When CuPt [No. 187] is calculated with r2SCAN, the plasma frequency is 7.24 eV, the rms Fermi velocity is 8.44 ×10⁵ m/s, the resistivity times mean free path is 8.07 ×10⁻¹⁶ Ω m², the lowest plasma frequency is 5.11 eV, the highest plasma frequency is 8.10 eV and the resistivity times mean free path along best axis is 6.67 ×10⁻¹⁶ Ω m².

When Pd5Pt [C2/m] is calculated with r2SCAN, the volume is 15.0 Å³/atom.

We ran r2SCAN on beta-silver bismuth diselenide and found that its elastic constant (C11) is 97.9 GPa, its elastic constant (C12) is 47.4 GPa, its elastic constant (C13) is 47.3 GPa, its elastic constant (C33) is 75.8 GPa, its elastic constant (C44) is 17.2 GPa and its elastic constant (C14) is 3.1 GPa.

When Sn2Ni2ZrSc [No. 160] is calculated with r2SCAN, the plasma frequency is 2.61 eV, the rms Fermi velocity is 2.97 ×10⁵ m/s, the resistivity times mean free path is 23.0 ×10⁻¹⁶ Ω m², the lowest plasma frequency is 2.23 eV, the highest plasma frequency is 2.78 eV and the resistivity times mean free path along best axis is 19.9 ×10⁻¹⁶ Ω m².

When MnSbSe2I [C2/m] is calculated with r2SCAN+rVV10, the hole mass (along b) is 0.59 m_e, the hole mass (normal to the bc plane) is 0.74 m_e and the hole mass (along c) is 9.0 m_e.

We ran r2SCAN+rVV10 on La5RuTe4 [I4/m] and found that its mean Bader charge (La) is 1.47 e, its mean Bader charge (Ru) is -2.03 e and its mean Bader charge (Te) is -1.32 e.

When Ga7Sr [No. 12] is calculated with r2SCAN, the electrons per atom (filled shells, Ga 4s) is 1.1, the band centre from the Fermi level (filled shells, Ga 4s) is -6.45 eV, the electrons per atom (filled shells, Ga 4p) is 2.1 and the band centre from the Fermi level (filled shells, Ga 4p) is -3.81 eV.

When Ir2MgSrSi [No. 129] is calculated with r2SCAN, the theoretical band gap is 0.00 eV.

When Tl4Hg3O2 [No. 12] is calculated with r2SCAN+rVV10, the nearest neighbours (Tl–O) is 2.25 Å and the nearest neighbours (Hg–Tl) is 3.22 Å.

When Tl2Ge2S5 [No. 15] is calculated with r2SCAN+rVV10 shifted to the HSE06 gap, the refractive index at long wavelengths is 2.49, the electronic permittivity is 6.21, the refractive index at 589 nm is 2.67, the birefringence at long wavelengths is 0.023, the birefringence at 589 nm is 0.036 and the Abbe number is 10.

When CoSr2O4 [No. 1] is calculated with r2SCAN+U, the electrons per atom (filled shells, Co 3d) is 6.8, the band centre from the valence band top (filled shells, Co 3d) is -5.20 eV, the electrons per atom (filled shells, O 2p) is 5.1 and the band centre from the valence band top (filled shells, O 2p) is -2.36 eV.

We ran r2SCAN on InCu2Ca2 [No. 65] and found that its quadrupole coupling size (Cu) is 27.9 MHz, its highest NQR line (Cu) is 14.5 MHz, its field gradient Vzz (In) is -12.9 ×10²¹ V/m², its field gradient's asymmetry (In) is 0.18, its quadrupole coupling size (In) is 241 MHz and its highest NQR line (In) is 40.0 MHz.

We ran r2SCAN on SnAg2KF8 [No. 10] and found that its electrons per atom (filled shells, K 3p) is 6.0, its band centre from the valence band top (filled shells, K 3p) is -10.78 eV, its electrons per atom (filled shells, Ag 4d) is 9.6, its band centre from the valence band top (filled shells, Ag 4d) is -1.58 eV, its electrons per atom (filled shells, Sn 5s) is 0.5 and its band centre from the valence band top (filled shells, Sn 5s) is -7.60 eV.

We ran r2SCAN on Ag2Ca2Si [No. 15] and found that its mean Bader charge (Ca) is 1.37 e, its mean Bader charge (Ag) is -0.82 e and its mean Bader charge (Si) is -1.09 e.

We ran HSE06 on lutetium scandium oxide [No. 185] and found that its theoretical least direct gap is 4.71 eV, its theoretical band gap with spin-orbit coupling is 4.69 eV and its theoretical least direct gap with spin-orbit coupling is 4.69 eV.

We ran r2SCAN on In5Ir [No. 140] and found that its absorption of a small sphere in water (400 to 700 nm) is 9.2 μm²/μm³ and its absorption of a small sphere in water (700 to 1350 nm) is 3.8 μm²/μm³.

When ZnFe8Hf3 [No. 160] is calculated with r2SCAN, the shear modulus is 71.4 GPa, the Young's modulus is 183 GPa, the Poisson ratio is 0.28, the density is 10.4 g/cm³, the hydrostatic bulk modulus is 142 GPa and the universal anisotropy index is 0.62.

When PtZnSr2O6 [No. 148] is calculated with r2SCAN, the density is 7.12 g/cm³.

When SrCaSn2Br8 [P2/m] is calculated with r2SCAN+rVV10, the field gradient Vzz (Sr) is -1.86 ×10²¹ V/m², the field gradient's asymmetry (Sr) is 0.77, the quadrupole coupling size (Sr) is 13.7 MHz, the highest NQR line (Sr) is 2.17 MHz, the field gradient Vzz (Ca) is 0.58 ×10²¹ V/m² and the field gradient's asymmetry (Ca) is 0.74.

We ran r2SCAN on ZnAg2BaF8 [No. 2] and found that its elastic constant (C45) is -4.6 GPa, its elastic constant (C46) is -3.1 GPa and its elastic constant (C56) is -3.9 GPa.

We ran r2SCAN+rVV10 on Rb3CePu3S8 [R-3m] and found that its spin polarisation of current is 100 %.

We ran r2SCAN on GaLi5Ge2O8 [No. 4] and found that its electron mass (along b) is 0.46 m_e, its electron mass (at 14° from the normal to the bc plane) is 0.47 m_e and its electron mass (at 14° from c) is 0.52 m_e.

We ran r2SCAN on Pt4Ag5 [Cm] and found that its states at Fermi level with spin-orbit coupling is 0.62 per eV per atom.

We ran r2SCAN on Ti4LaN6 [No. 63] and found that its mean Bader charge (La) is 1.84 e, its mean Bader charge (Ti) is 2.00 e and its mean Bader charge (N) is -1.64 e.